First-principles data

TaSiC₂ (space group R3m) was studied in r²SCAN, where its DOS near E_F (about ±0.2 eV) equals 0.358 states/eV per atom, its average electron speed at the Fermi level equals 3.812 10⁵ m/s, its polycrystalline shear modulus in the Voigt-Reuss-Hill approximation equals 105.3 GPa, its Hill-averaged Young's modulus equals 270.7 GPa, its elastic stiffness constant C11 equals 417.7 GPa and its elastic stiffness constant C12 equals 117.2 GPa.